Crystal; Space group; System; Functional; Remark; Result
YScAlN₃; P3m1, no. 156; -; mBJ; -; harmonic average of the effective mass of holes over crystal directions 0.504 m₀
Cs2Sn2BrCl5; Cm; -; DFT (LDA); -; harmonic average of the effective mass of holes over crystal directions 0.818 m₀
BaBe₂P₂; I4/mmm, no. 139; -; DFT (r2SCAN); -; harmonic average of the effective mass of holes over crystal directions 0.223 m₀
B2AlP2As; I-4m2; -; MN15-L; -; harmonic average of the effective mass of holes over crystal directions 0.315 m₀
In3Ga3PAs5; Pmm2; -; r2SCAN+SOC; -; harmonic average of the effective mass of holes over crystal directions 0.068 m₀
TeAsI; P3m1, no. 156; -; LDA (VWN); -; harmonic average of the effective mass of holes over crystal directions 0.496 m₀
LaYO₂H₂; P4̄m2, no. 115; 1/1 superlattice; DFT (r2SCAN); -; harmonic average of the effective mass of holes over crystal directions 1.588 m₀
LaYCu₂O₄; P3̄m1, no. 164; -; DFT (r2SCAN); doubtful; harmonic average of the effective mass of holes over crystal directions 2.967 m₀
Rh₄Sb₃AsSe₄; R3, no. 146; -; r2SCAN+SOC; -; "harmonic average of the effective mass of holes over crystal directions 0.351 m₀; enthalpy of mixing ΔH_mix from the P213 end members RhSbSe and RhAsSe 18.79 meV/atom"
SrPbHf₂S₂O₄; Cm, no. 8; -; DFT-PBEsol; -; "harmonic average of the effective mass of holes over crystal directions 0.840 m₀; Hill shear modulus 65.57 GPa; Hill-averaged Young's modulus 151.8 GPa; max. Γ phonon freq. (computed cell) 731.3 1/cm; VRH Poisson's ratio 0.158; polycrystalline longitudinal sound velocity 4.586 km/s"
Mg₄ZnSe₅; R3̄m, no. 166; -; DFT-PBEsol; -; "harmonic average of the effective mass of holes over crystal directions 0.577 m₀; Hill shear modulus 41.03 GPa; Hill-averaged Young's modulus 102.4 GPa; elastic tensor component C11 122.6 GPa; elastic tensor component C12 42.22 GPa"
LaBiAl2O6; R3; -; r2SCAN+D4; -; harmonic average of the effective mass of holes over crystal directions 2.222 m₀
PtSnS; Pca2₁, no. 29; -; DFT-PBEsol; doubtful; harmonic average of the effective mass of holes over crystal directions 0.450 m₀
InAlO₃; R32, no. 155; -; DFT (LDA); doubtful; harmonic average of the effective mass of holes over crystal directions 1.747 m₀
Ge₅S₂Se₂Te; R3m, no. 160; -; DFT-PBEsol; -; "harmonic average of the effective mass of holes over crystal directions 0.204 m₀; Hill shear modulus 30.60 GPa; Hill-averaged Young's modulus 76.01 GPa; elastic tensor component C11 117.6 GPa; elastic tensor component C12 27.32 GPa"
CaHgAsCl; R3̄m, no. 166; -; r2SCAN+D4; doubtful: the gap is so narrow that the bands may be inverted; harmonic average of the effective mass of holes over crystal directions 0.220 m₀
Cs₃RbPd₂Te₂Se₂; P1, no. 1; -; DFT-PBEsol; -; "harmonic average of the effective mass of holes over crystal directions 1.055 m₀; Hill shear modulus 7.99 GPa; Hill-averaged Young's modulus 21.64 GPa; max. Γ phonon freq. (computed cell) 219.1 1/cm; enthalpy of mixing ΔH_mix from the C2 end members Cs₃RbPd₂Te₄ and Cs₃RbPd₂Se₄ 13.22 meV/atom; VRH Poisson's ratio 0.354"
LuBiV2O8; I-4m2; -; DFT (r2SCAN); -; "harmonic average of the effective mass of holes over crystal directions 1.278 m₀; Hill shear modulus 48.12 GPa; Hill-averaged Young's modulus 129.2 GPa; max. Γ phonon freq. (computed cell) 898.7 1/cm; enthalpy of mixing ΔH_mix from the I41/amd end members BiVO₄ and LuVO₄ 10.36 meV/atom; VRH Poisson's ratio 0.343"
Ba4SbBiO; I4mm; -; TASK; -; harmonic average of the effective mass of holes over crystal directions 0.380 m₀
BaSnSeO₆; P312, no. 149; -; PBEsol+D3(BJ); doubtful; harmonic average of the effective mass of holes over crystal directions 2.928 m₀
MgAu₂O₄; I4₁/a, no. 88; -; AM05; -; harmonic average of the effective mass of holes over crystal directions 0.909 m₀
AgInTe2; I-42m; -; DFT (r2SCAN); doubtful; harmonic average of the effective mass of holes over crystal directions 0.607 m₀
NaPS₂; C2/c, no. 15; -; DFT (r2SCAN); -; harmonic average of the effective mass of holes over crystal directions 1.178 m₀
CsZn2GaSe4; I222; -; TM; -; harmonic average of the effective mass of holes over crystal directions 0.818 m₀